formula	case	functional	defect's donor level, below the conduction-band bottom [eV]	defect's deepest level, from the nearer band edge [eV]
γ-magnesium orthogermanate	Al_Mg center	r2SCAN, against HSE06's band edges	0.52	0.52